Calculated properties

| compound | system | theory | remark | result |
|---|---|---|---|---|
| slab of Si(110) whose top-layer atoms are each capped with one H | etch step (*Si)(*SiH)2Si(CH3) + H2O(g) → (*Si)(*SiH)Si(CH3)(OH) + *SiH2 (H2O breaking the Si-Si chain bond), in-plane cell area of 1.25 nm² | transition-state theory on RPBE//r2SCAN+rVV10 | r2SCAN+rVV10 missed its lab check on barriers | log10 of the reaction rate per free site in s⁻¹ from the gas phase at 1 Torr and 25 °C -42.5; log10 of the reaction rate per free site in s⁻¹ from the gas phase at 1 Torr and 250 °C -23.5; log10 of the reaction rate per free site in s⁻¹ from the gas phase at 1 Torr and 600 °C -13.2 |
| H-terminated diamond(110) | reaction SiH3(g) + H* → SiH4(g) (abstraction by a radical) at a surface C atom, surface supercell of 1.07 nm² | transition-state theory on rev-vdW-DF2//r2SCAN+rVV10 | r2SCAN+rVV10 missed its lab check on barriers | log10 of the reaction rate per free site in s⁻¹ from the gas at 1 Torr and 700 °C 3.3; log10 of the reaction rate per free site in s⁻¹ from the gas at 1 Torr and 900 °C 3.6; log10 of the reaction rate per free site in s⁻¹ from the gas at 1 Torr and 1100 °C 3.8 |
| a-SiO2 with an areal fluorine density of 4.1×10¹⁴ cm⁻² | etch step (*O)2SiF2 + CF3(g) → (*O)SiF2• + *OCF3 (CF3• breaking the Si-O back bond, from the O side; once the site has reacted with 1 HF), Si site with initial d(Si–F) = 1.56, 1.57 Å and d(Si–O) = 1.60, 1.60 Å, 1.45 nm² supercell | transition-state theory on r2SCAN+rVV10 | this method missed its lab check on barriers; a structure isn't fully relaxed; one patch of a glass that a learned potential made; one site of one small amorphous model; semilocal DFT tends to lower or remove radicals' barriers; the surface is metastable, as it has a lower form | log10 of the reaction rate per free site (s⁻¹) from the gas at 1 Torr and 25 °C -52.8; log10 of the reaction rate per free site (s⁻¹) from the gas at 1 Torr and 250 °C -29.5; log10 of the reaction rate per free site (s⁻¹) from the gas at 1 Torr and 600 °C -16.8 |
| OH/H2O-terminated GaN(0001) (3:1 ratio, one ligand on every top Ga) | etch step *Ga + *OH + HBr(g) → *Ga-Br + H2O(g) (HBr turning OH into H2O), cell area 1.05 nm² | transition-state theory on HSE06-D3(BJ)//r2SCAN+rVV10 | not checked against measurements; a higher saddle may lie on the way; other bonds change too; the polar slab has an unscreened field; the products lie above the transition state; the saddle covers only a later part of the step; the saddle may be that of another motion; the surface is metastable, as it has a lower form | log10 of the reaction rate per free site (s⁻¹) from the gas at 1 Torr and 600 °C 4.4; log k (k in s⁻¹) for barrier crossing from the initial state at 25 °C 7.2; log k (k in s⁻¹) for barrier crossing from the initial state at 250 °C 9.3; log k (k in s⁻¹) for barrier crossing from the initial state at 600 °C 10.5 |
| Ge(110), with one H on each top Ge atom | etch step (*Ge)(*GeH)Ge(OH)2 + H2O(g) → (*Ge)Ge(OH)3 + *GeH2 (H2O breaking the Ge-Ge chain bond; once the site has reacted with 1 H2O), 1.36 nm² cell | transition-state theory on rev-vdW-DF2//r2SCAN+rVV10 | r2SCAN+rVV10 missed its lab check on barriers | log10 of the reaction rate per free site in s⁻¹ from the gas phase at 1 Torr and 25 °C -16.4; log10 of the reaction rate per free site in s⁻¹ from the gas phase at 1 Torr and 250 °C -8.4; log10 of the reaction rate per free site in s⁻¹ from the gas phase at 1 Torr and 600 °C -4.1; decadic logarithm of the barrier-crossing rate constant in s⁻¹ from the adsorbed state at 25 °C -12.7; decadic logarithm of the barrier-crossing rate constant in s⁻¹ from the adsorbed state at 250 °C -2.0; decadic logarithm of the barrier-crossing rate constant in s⁻¹ from the adsorbed state at 600 °C 3.7 |
| (-111) surface of monoclinic HfO2, hydroxylated with 2.3 terminal and 2.3 bridging OH per nm² | reaction O-GaMe2* + H2O → O-GaMe(OH)* + CH4 (co-reactant's ligand exchange; following O-H* + GaMe3 → O-GaMe2* + CH4; the grafted Ga is bonded to one O and one OH of the surface), simulation cell of area 1.31 nm² | transition-state theory on HSE06-D3(BJ)//r2SCAN+rVV10 | r2SCAN+rVV10 missed its lab check on barriers; a higher saddle may lie on the way; the barrier may be largely the molecule's release from another site | log10 of the reaction rate per free site (s⁻¹) from the gas phase at 1 Torr and 400 °C 1.9; decadic logarithm of the unimolecular rate constant (s⁻¹) for reaction of the adsorbed complex at 100 °C -3.8; decadic logarithm of the unimolecular rate constant (s⁻¹) for reaction of the adsorbed complex at 200 °C -0.4; decadic logarithm of the unimolecular rate constant (s⁻¹) for reaction of the adsorbed complex at 300 °C 1.8; decadic logarithm of the unimolecular rate constant (s⁻¹) for reaction of the adsorbed complex at 400 °C 3.4 |
| clean β2(2×4) reconstruction of InAs(001) | reaction SiH4(g) → SiH3* + H* (dissociative adsorption) at the two atoms of one dimer (bare As and bare As), top-layer dimer, 2.96 nm² cell | transition-state theory on r2SCAN+rVV10 | this method missed its lab check on barriers | log10 of the reaction rate per free site in s⁻¹ from the gas at 1 Torr and 400 °C -7.5; log10 of the reaction rate per free site in s⁻¹ from the gas at 1 Torr and 550 °C -5.4; log10 of the reaction rate per free site in s⁻¹ from the gas at 1 Torr and 700 °C -3.9; log k (base 10, s⁻¹) referenced to the adsorbed state, T = 400 °C -0.7; log k (base 10, s⁻¹) referenced to the adsorbed state, T = 550 °C 1.6; log k (base 10, s⁻¹) referenced to the adsorbed state, T = 700 °C 3.2 |
| pristine tetragonal SrTiO3(001) with TiO2 termination | etch step Br2(g) → Br (on 1 O) + Br (on 1 Ti) (Br2 breaking its Br-Br bond), cell area 1.21 nm² | transition-state theory on ωB97M-V//r2SCAN+rVV10 | not checked against measurements; a lower path may exist | log10 of the reaction rate per free site (s⁻¹) from the gas at 1 Torr and 25 °C 2.9; log10 of the reaction rate per free site (s⁻¹) from the gas at 1 Torr and 250 °C 2.2; log10 of the reaction rate per free site (s⁻¹) from the gas at 1 Torr and 600 °C 2.0; common logarithm of the elementary-step rate constant in s⁻¹ at 25 °C, referenced to the adsorbed state 6.6; common logarithm of the elementary-step rate constant in s⁻¹ at 250 °C, referenced to the adsorbed state 9.0; common logarithm of the elementary-step rate constant in s⁻¹ at 600 °C, referenced to the adsorbed state 10.2 |
| clean GaAs(110) | reaction AsH3(g) → AsH2* + H* (dissociative adsorption; AsH2 goes to the Ga atom and H to the As atom) at two top atoms that face each other across a trough (bare Ga and bare As), 1.35 nm² cell | transition-state theory on rev-vdW-DF2//r2SCAN+rVV10 | r2SCAN+rVV10 missed its lab check on barriers | log10 of the reaction rate per free site in s⁻¹ from the gas at 1 Torr and 400 °C 2.8; log10 of the reaction rate per free site in s⁻¹ from the gas at 1 Torr and 550 °C 2.7; log10 of the reaction rate per free site in s⁻¹ from the gas at 1 Torr and 700 °C 2.7; log k (base 10, s⁻¹) referenced to the adsorbed state, T = 400 °C 9.7; log k (base 10, s⁻¹) referenced to the adsorbed state, T = 550 °C 10.2; log k (base 10, s⁻¹) referenced to the adsorbed state, T = 700 °C 10.5 |
| F-covered Si0.5Ge0.5(100) surface (2×1, 1 F on each dimer atom) | etch step F2(g) → F (on a further Ge) + F (on the site's neighbour Si and a further Ge), with the surface's Si-Ge parted (the first reaction of F2 near the Si-Si back bond of (*Si)2SiF2; once the site has reacted with 1 F2), near the site: one Si that starts bonded to Si at 2.33, Ge at 2.39, Ge at 2.39 and Ge at 2.40 Å, 1.22 nm² cell | transition-state theory on RPBE//r2SCAN+rVV10 | r2SCAN+rVV10 missed its lab check on barriers; another bond may react more easily; one random arrangement of the alloy | log10 of the reaction rate per free site in s⁻¹ from the gas phase at 1 Torr and 25 °C -3.2; log10 of the reaction rate per free site in s⁻¹ from the gas phase at 1 Torr and 250 °C -0.4; log10 of the reaction rate per free site in s⁻¹ from the gas phase at 1 Torr and 600 °C 1.2 |
| amorphous Si3N4 with 4.3 F and 4.3 NH per nm² | etch step (*N)3SiF + FNO(g) → (*N)2SiF2 + *N(NO) (FNO breaking the Si-N back bond), at the Si that starts bonded to F at 1.58, N at 1.73, N at 1.77 and N at 1.80 Å, whose 1.77 Å bond breaks, 1.16 nm² cell | transition-state theory on rev-vdW-DF2//r2SCAN+rVV10 | r2SCAN+rVV10 missed its lab check on barriers; a lower path may exist; its edge-sharing tetrahedra may be unusually reactive; one patch of a glass that a learned potential made; one site of one small amorphous model; the saddle may be that of another motion; the surface is metastable, as it has a lower form | log10 of the reaction rate per free site in s⁻¹ from the gas phase at 1 Torr and 25 °C -2.1; log10 of the reaction rate per free site in s⁻¹ from the gas phase at 1 Torr and 250 °C -0.9; log10 of the reaction rate per free site in s⁻¹ from the gas phase at 1 Torr and 600 °C 0.0; decadic logarithm of the barrier-crossing rate constant in s⁻¹ from the adsorbed state at 25 °C 2.2; decadic logarithm of the barrier-crossing rate constant in s⁻¹ from the adsorbed state at 250 °C 6.1; decadic logarithm of the barrier-crossing rate constant in s⁻¹ from the adsorbed state at 600 °C 8.1 |
| H-covered 4H-SiC(0001) with one adatom bound to each topmost Si | etch step (*C)Si(OH)3 + H2O(g) → *CH + Si(OH)4(g) (H2O breaking the last Si-C back bond; once the site has reacted with 2 H2O), in-plane cell area of 0.98 nm² | transition-state theory on r2SCAN+rVV10 | this method missed its lab check on barriers; on the hexagonally stacked one of this polytype's two terraces | log10 of the reaction rate per free site in s⁻¹ from the gas phase at 1 Torr and 25 °C -15.7; log10 of the reaction rate per free site in s⁻¹ from the gas phase at 1 Torr and 250 °C -8.1; log10 of the reaction rate per free site in s⁻¹ from the gas phase at 1 Torr and 600 °C -3.9; decadic logarithm of the barrier-crossing rate constant in s⁻¹ from the adsorbed state at 25 °C -14.0; decadic logarithm of the barrier-crossing rate constant in s⁻¹ from the adsorbed state at 250 °C -2.7; decadic logarithm of the barrier-crossing rate constant in s⁻¹ from the adsorbed state at 600 °C 3.3 |
| bare Au(111) facet | reaction H2O → OH* + H* (dissociative adsorption), surface supercell of 1.16 nm² | transition-state theory on r2SCAN+rVV10 | this method missed its lab check on barriers | log10 of the reaction rate per free site in s⁻¹ from the gas at 1 Torr and 100 °C -15.7; log10 of the reaction rate per free site in s⁻¹ from the gas at 1 Torr and 200 °C -11.9; log10 of the reaction rate per free site in s⁻¹ from the gas at 1 Torr and 300 °C -9.4; log10 of the reaction rate per free site in s⁻¹ from the gas at 1 Torr and 400 °C -7.6; log k (base 10, s⁻¹) referenced to the adsorbed state, T = 100 °C -10.7; log k (base 10, s⁻¹) referenced to the adsorbed state, T = 200 °C -6.1 |
| adsorbate-free Ge(001)-(2×1) | reaction SiH2Cl2(g) → SiHCl2* + H* (dissociative adsorption; SiHCl2 goes to the Ge atom and H to the Ga atom) at the two atoms of one dimer (bare Ge and bare Ga), surface supercell of 2.56 nm² | transition-state theory on HSE06-D3(BJ)//r2SCAN+rVV10 | r2SCAN+rVV10 missed its lab check on barriers; a lower path may exist | log10 of the reaction rate per free site in s⁻¹ from the gas at 1 Torr and 300 °C 0.0; log10 of the reaction rate per free site in s⁻¹ from the gas at 1 Torr and 400 °C 0.2; log10 of the reaction rate per free site in s⁻¹ from the gas at 1 Torr and 500 °C 0.4; log k (base 10, s⁻¹) referenced to the adsorbed state, T = 300 °C 4.8; log k (base 10, s⁻¹) referenced to the adsorbed state, T = 400 °C 5.8; log k (base 10, s⁻¹) referenced to the adsorbed state, T = 500 °C 6.6 |
| m-ZrO2(-111) fluorinated to 18.0 F per nm² | ligand transfer F* + B(CH3)3 → CH3* + BF(CH3)2, which hands CH3 to a top Zr atom (originally bonded to 5 F and 3 O), cell area 1.33 nm² | transition-state theory on HSE06-D3(BJ)//r2SCAN+rVV10 | r2SCAN+rVV10 missed its lab check on barriers; the starting site has a lower form; the surface is metastable, as it has a lower form | log10 of the reaction rate per free site (s⁻¹) from the gas at 1 Torr and 150 °C -11.6; log10 of the reaction rate per free site (s⁻¹) from the gas at 1 Torr and 250 °C -9.5; log10 of the reaction rate per free site (s⁻¹) from the gas at 1 Torr and 350 °C -8.0; common logarithm of the elementary-step rate constant in s⁻¹ at 150 °C, referenced to the adsorbed state -5.3; common logarithm of the elementary-step rate constant in s⁻¹ at 250 °C, referenced to the adsorbed state -2.4; common logarithm of the elementary-step rate constant in s⁻¹ at 350 °C, referenced to the adsorbed state -0.4 |
| clean InN(10-10) | reaction N2H4(g) → NH2* + NH2* (dissociative adsorption; NH2 goes to the N atom and NH2 to the In atom) at two bonded surface atoms (bare In and bare N), 1.61 nm² cell | transition-state theory on r2SCAN+rVV10 | this method missed its lab check on barriers; a higher saddle may lie on the way | log10 of the reaction rate per free site in s⁻¹ from the gas at 1 Torr and 550 °C -4.6; log10 of the reaction rate per free site in s⁻¹ from the gas at 1 Torr and 700 °C -3.2; log k (base 10, s⁻¹) referenced to the adsorbed state, T = 400 °C -8.5; log k (base 10, s⁻¹) referenced to the adsorbed state, T = 550 °C -3.9; log k (base 10, s⁻¹) referenced to the adsorbed state, T = 700 °C -0.7 |